Formula, Space group, System, Functional, Remark, Result
non-crystalline HfO₂ with 6.7 surface OH groups per square nanometer, -, "reaction C5H7O2* + H2 → Hacac + H* at a full inhibitor layer of acetylacetone (enol) (bound by Hacac + OH* → C5H7O2* + H2O; 3.3 per nm²), at a gas pressure of 10 Pa, in a 1.19 nm² simulation cell", transition-state theory on HSE06-D3(BJ)//r2SCAN+rVV10, r2SCAN+rVV10 missed its lab check on layers' densities and losses; a lower path may exist; no saddle was found; one patch of a glass that a learned potential made, log10 of the reactive sticking coefficient at 250 °C -19.0
SiHCH₃ on tetragonal WSi₂(112) with Si termination, -, -, optB88-vdW//rev-vdW-DF2, the same calculation in rev-vdW-DF2 missed its lab check, "ΔEf (vs. CH₄(g), SiH₄(g), H₂(g)) -0.45 eV"
"lone palladium (Pd) atom on free-standing monolayer h-BN with an isolated B vacancy, lattice stretched 2% in both in-plane directions", -, -, r2SCAN+rVV10, not checked against measurements; leaving the opening costs more, out-of-plane migration barrier through the layer from the landing site 1.32 eV
amorphous In-Ga-Zn oxide (In:Ga:Zn = 3:1:1), -, "In atom (bonded to 5 O; 2.47 Å from the defect) at an O vacancy holding two H (charge +2; as one H on metal and a hydroxyl; the missing O was bonded to 2 In and 2 Zn; nearest metals In at 2.0 Å, Zn at 2.2 Å, In at 2.4 Å, Zn at 2.7 Å and Zn at 3.1 Å)", LAK on r2SCAN geometries, "such values missed their lab check, which had only other elements; a learned potential made the glass", QCC C_Q for In-115 -116 MHz
gaseous InH3(py), -, name: trihydrido(pyridine)indium, binary-encounter-Bethe (BEB) theory on Hartree-Fock orbitals with an ωB97M-V threshold, not checked against measurements, total electron-impact ionization cross section at 10 eV 0.145 Å²; total electron-impact ionization cross section at 12 eV 1.17 Å²; total electron-impact ionization cross section at 15 eV 3.10 Å²; total electron-impact ionization cross section at 20 eV 6.40 Å²; total electron-impact ionization cross section at 30 eV 11.4 Å²; total electron-impact ionization cross section at 50 eV 15.8 Å²
Li₂PdAl, No. 216, -, RPBE, not checked against measurements, "λep 0.369; transport lambda from the Eliashberg transport spectral function, 2∫α²_trF(ω)/ω dω 0.383; ωln (log-averaged phonon frequency) 17.1 meV"
a (110) superlattice of rutile TiO2 and SnO2, -, "2 and 2 cation planes in turn, stress-free, space group P-1, the ideal rutile cell's axes a ≤ b, single domain at 0 K and fixed strain", GGA-PBEsol, the same calculation in r2SCAN+rVV10 missed its lab check; undoped rutile TiO2 comes out much too soft, mean static relative permittivity 44.1; ε⊥(ω = 0) normal to the layers 24.7; εa(0) 23.3; εb(0) 22.4; static dielectric constant along c 86.6
YPb₃, No. 221, relaxed using the r2SCAN functional, HSE06 + Boltzmann transport with a constant relaxation time, the same calculation in r2SCAN missed its lab check on Hall coefficients for a constant mean free path, "295 K ordinary Hall coeff. (low field, − for electrons, + for holes) 0.666 ×10⁻¹⁰ m³/C"
AlN(10-10) with adsorbed NH₂ (one per top Al) and H (one per top N), -, "reaction N-H* + SiH3(NiPr2) → N-SiH3* + HNiPr2 (first ligand exchange), in-plane supercell area 0.93 nm²", rev-vdW-DF2//r2SCAN+rVV10, not checked against measurements, "pre-reaction adsorption energy, negative when bound -0.46 eV; net reaction energy including product desorption, from separated reactants to separated products -0.16 eV; reaction energy at the most stable site found, from separated reactants to separated products -0.32 eV; reaction energy excluding product desorption (separated reactants to adsorbed products) -0.42 eV; desorption energy of the gaseous product 0.26 eV"
dissociation of PtO₂⁻ into PtO⁻ and O in the gas phase, -, -, ωB97M-V//ωB97X-D3(BJ), "not checked against measurements; unsure, as CCSD(T) disagrees", D(0 K) 5.21 eV
amorphous In-Ga-Zn-O (In:Ga:Zn = 5:1:6), -, "Zn atom (neighbours O at 1.89, 2.04, 2.15, 2.19 and 2.47 Å; H at 1.78 Å; nearest metal Zn at 2.50 Å; 1.78 Å from the defect) at interstitial H (charge 0; as H on metal; nearest metals Zn at 1.8 Å, Zn at 1.8 Å, Zn at 1.8 Å, In at 2.9 Å and Zn at 3.3 Å)", LAK on r2SCAN geometries, a learned potential made the glass; the structure isn't a minimum in HSE06; the isotropic part lacks core polarization; this form is never the stable one in HSE06, ⁶⁷Zn Fermi contact coupling constant -17.7 MHz; ⁶⁷Zn hyperfine principal value (smallest in magnitude) -4.9 MHz; principal ⁶⁷Zn HFCC (middle in magnitude) -19.1 MHz; largest-magnitude principal component of the zinc-67 hyperfine interaction -29.0 MHz
gas-phase reaction In(NMe2)3 + H2S → In(NMe2)2(SH) + HNMe2, -, -, CCSD(T)//PBE0-D3(BJ), not checked against measurements, ΔrH(298 K) -85.0 kJ mol⁻¹
clean W(110) surface, -, "MoCl5 adsorbed on a full inhibitor layer of benzaldehyde (bound by benzaldehyde → C7H5O* + ½ H2; 2.0 per nm²), in-plane cell area 1.48 nm²", r2SCAN+rVV10, -, closest approach of the molecule's Cl to any surface W atom 2.51 Å; height of the precursor's Mo relative to the undisturbed layer's topmost non-H atom 2.6 Å; total Bader charge of the adsorbed molecule -0.75 e
amorphous In-Ga-Zn-O (In:Ga:Zn = 4:2:3), -, "O atom (bonded to 2 In, 1 Ga and 1 Zn; to 1 In, 1 Ga and 1 Zn without the defect; 3.12 Å from the defect) at interstitial H (charge +1; as a hydroxyl; nearest metals Ga at 2.4 Å, Zn at 2.5 Å, In at 2.5 Å, Zn at 2.7 Å and In at 2.7 Å)", r2SCAN meta-GGA, "not checked against measurements; a learned potential made the glass; without the cell's charged background, about 0.2 eV higher per unit of positive charge; with the core hole its sign may differ", "O 1s binding energy shift in the initial-state approximation, relative to the O mean in the pristine film 0.41 eV; O 1s binding energy shift in the initial-state approximation, relative to the same atom without the defect 0.19 eV"
gas-phase reaction Si(OMe)4 → Si(OMe)3 + OMe, -, -, a collision-limit estimate on CCSD(T)//PBE0-D3(BJ), not checked against measurements, upper bound on log10(k∞/s⁻¹) at 200 °C -38.3; upper bound on log10(k∞/s⁻¹) at 300 °C -28.2; upper bound on log10(k∞/s⁻¹) at 400 °C -21.1
C + Au system (two neutral atoms in free space), -, "lowest-energy electronic solution found, vs. two non-interacting atoms", scalar-relativistic MP2, not checked against measurements, interaction energy at a separation of 1.1 Å 25.62 eV; interaction energy at a separation of 1.2 Å 13.53 eV; interaction energy at a separation of 1.3 Å 6.116 eV; interaction energy at a separation of 1.4 Å 1.679 eV; interaction energy at a separation of 1.5 Å -0.852 eV; interaction energy at a separation of 1.6 Å -2.189 eV
the reaction SiH3* → SiH2* + H* on Si-terminated NbSi2(10-12), -, -, optB88-vdW//rev-vdW-DF2, not checked against measurements, ΔE_rxn (species adsorbed separately) -0.23 eV
La-substituted polar orthorhombic Hf₀.₅Zr₀.₅O₂ with La on 12.5% of cation sites and 3.12% of the O sites vacant to compensate it, -, "biaxially strained (+2%) (001) film, one Hf₁₄Zr₁₄La₄O₆₂ special quasi-random supercell, monodomain state, direction 1 the long axis and direction 3 the polar axis, with P measured from fluorite", GGA-PBEsol, not checked against measurements; the polar phase is strongly distorted, elastic modulus C44 65 GPa; elastic modulus C55 35 GPa; elastic modulus C66 57 GPa
the reaction SiHCl* → SiH* + Cl* on Si-terminated hexagonal MoSi2(10-11), -, -, harmonic transition-state theory on RPBE//rev-vdW-DF2, the saddle has no imaginary mode on a rigid slab; the surface itself rearranges, "log10 k_fwd (s⁻¹) at 200 °C 7.6; log10 k_fwd (s⁻¹) at 300 °C 8.4; log10 k_fwd (s⁻¹) at 400 °C 8.9; log10(k_rev/s⁻¹) at 300 °C, per site at unit coverages 5.6"
Si, No. 227, "(111) ISF, normal strain of +3% across the plane (positive = tensile), σ⊥ held at the resulting value and its work included", PBEsol on r2SCAN geometries, not checked against measurements, fault energy per unit area 17.9 mJ/m²
a free-standing (100) film of 8 cation layers cut from tetragonal (P42/nmc) Hf0.5Zr0.5O2, -, "indexed on a 3.6 × 3.6 × 5.2 Å cell, Hf and Zr in alternate planes, at +3% biaxial strain, bare", r2SCAN+rVV10, not checked against measurements; it may have no barrier to the lower form; only metastable, "layer-averaged bond length for cation layer 1 (layer 1 outermost, both faces averaged) 2.046 Å; layer-averaged bond length for cation layer 2 (layer 1 outermost, both faces averaged) 2.123 Å; layer-averaged bond length for cation layer 3 (layer 1 outermost, both faces averaged) 2.169 Å; layer-averaged bond length for cation layer 4 (layer 1 outermost, both faces averaged) 2.152 Å"
monoclinic P21/c phase of ZrO₂ with 6.25 cat.% Si and an uncompensated O-vacancy site fraction of 3.12%, -, "stress-free, Zr₃₀Si₂O₆₂ SQS supercell, one configuration", GGA-PBEsol, not checked against measurements, ΔE relative to the polar Pca2_1 phase -34.1 meV per formula unit
amorphous In-Ga-Zn oxide (In:Ga:Zn = 2:1:1), -, "Zn atom (bonded to 4 O; 2.62 Å from the defect) at interstitial H (charge -1; as a hydroxyl; nearest metals In at 2.4 Å, In at 2.6 Å, Zn at 2.6 Å, In at 2.6 Å and In at 3.3 Å)", r2SCAN meta-GGA, "such values missed their lab check; a learned potential made the glass; it may ionize in a larger cell; metals trap two of the electrons, and in HSE06 such forms are almost never as stable as charge +1; the sign means little, as η is near 1", nuclear quadrupole coupling constant C_Q of ⁶⁷Zn -16.9 MHz; electric field gradient asymmetry parameter 0.90
amorphous In-Ga-Zn-O (In:Ga:Zn = 2:2:1), -, "In atom (bonded to 5 O; 3.59 Å from the defect) at interstitial H (charge -1; as H on metal; nearest metals In at 1.8 Å, Ga at 1.9 Å, Zn at 3.3 Å, In at 3.4 Å and In at 3.4 Å)", HSE06 on r2SCAN geometries, "such values missed their lab check, which had only other elements; a learned potential made the glass; usually not the lowest form at this charge; includes a lasting rearrangement of the glass", QCC C_Q for In-115 -178 MHz
second transition state in the aqueous cleavage of the Si-O bond of Si(CH3)2(CH2OC(O)(C(CH3)(=CH2)))-OCH2CH3 by OH⁻, -, "3 further explicit waters, etchant at 1 mol/L, associative path; at this point: Si-O breaks", ωB97M-V/SMD//B3LYP-D4, -, Si–O(leaving group) Wiberg bond index 0.15; IAO charge on the central Si atom 1.52 e; q_IAO(leaving O) -0.72 e
perovskite SrTiO3 with 1 La for Sr and 1 Al for Ti in 4 formula units, -, "lowest arrangement found, (110) film at -2% biaxial strain, space group Pm, pseudocubic axes a ≤ b", r2SCAN+rVV10, "not checked against measurements; for one orientation of the dopants; the cell is polar, so this may be a frozen ferroelectric's response; its symmetry isn't settled; omits the quantum motion that keeps real SrTiO3 non-polar; includes local shifts around the defects", point-charge polarization with formal ionic charges 1.5 μC cm⁻²
amorphous GaZnO_x (Ga/Zn = 1/1), -, "O atom (bonded to 3 Ga at 1.90 to 1.95 Å), defect-free, melt-quenched sample 2", r2SCAN with semicore states, such values missed their lab check; a learned potential made the glass, ¹⁷O quadrupole coupling C_Q (eQV_zz/h) 6.08 MHz
amorphous In-Ga-Zn-O (In:Ga:Zn = 1:3:6), -, "O atom (bonded to 4 Zn; 2.27 Å from the defect) at interstitial H (charge -1; as a hydroxyl; nearest metals Ga at 2.3 Å, Zn at 2.4 Å, Zn at 2.5 Å, Zn at 2.6 Å and Zn at 2.6 Å)", LAK on r2SCAN geometries, "such values missed their lab check; a learned potential made the glass; metals trap two of the electrons, and in HSE06 such forms are almost never as stable as charge +1; includes a lasting rearrangement of the glass", ¹⁷O quadrupole coupling C_Q (eQV_zz/h) 1.74 MHz
wurtzite GaN alloyed with Sc at 4.17% of the cation sites, -, "stress-free, single Ga₄₆Sc₂N₄₈ special quasirandom structure, lowest-barrier path found without constraints for polarization reversal in 48 formula units", GGA-PBEsol, not checked against measurements, ferroelectric switching barrier 108.6 meV per formula unit
reaction RuO(OH)₂(g) + e⁻ → Ru(OH)₂⁺(g) + O(g) + 2e⁻, -, -, PBE0-D3(BJ)//ωB97X-D3(BJ), not checked against measurements; a ground state's spin is unsure, thermochemical threshold at 0 K 13.19 eV
gas-phase reaction cyclo[C(CHCH2)CHCHCHCHCH] → cyclo[C(CCH2)CHCHCHCHCH] + H, -, -, a collision-limit estimate on ωB97M(2)//PBE0-D3(BJ) with Lindemann falloff, not checked against measurements, "log10 of an upper bound on the rate constant in s⁻¹ at 300 °C, in 100 Pa of N₂ -22.6"
"hexafluorobutadiene adsorbed on Mo(110), with half a layer of O in threefold hollows (2×1)", -, "not dissociated, surface concentration 0.89E14 cm-2", r2SCAN+rVV10, a bond of the surface opens, "Bader charge on the adsorbate (net, positive for electron loss) -1.02 e; Φ(with adsorbate) − Φ(without adsorbate) 0.37 eV"